Formula, Symmetry, Theory, Magnetization M [μ_B/atom]
full-Heusler Fe2NbAl, Fm-3m, DFT-r2SCAN, 0.00
SnIr₂As₄Te, Pnnm, DFT-r2SCAN, 0.00
CoIrB4, Pmm2, DFT-r2SCAN, 0.00
BST 50/50, P4/mmm, DFT-r2SCAN, 0.00